compound	case	method	remark	¹¹⁵In NMR quadrupolar coupling parameter C_Q [MHz]	asymmetry η_Q of the quadrupole coupling tensor
amorphous InGaZnO4 (cooled at 270 K/ps)	In atom (with a share of the trapped electrons; neighbours O at 2.05, 2.13, 2.26 and 2.32 Å; nearest metal In at 2.76 Å; 2.5 Å from the defect) at interstitial H (charge -1; as a hydroxyl; nearest metals In at 2.5 Å, In at 2.5 Å, In at 2.8 Å, Zn at 2.8 Å and In at 3.0 Å)	LAK on r2SCAN geometries	such values missed their lab check, which had only other elements; a learned potential made the glass; metals trap two of the electrons, and in HSE06 such forms are almost never as stable as charge +1	273	0.84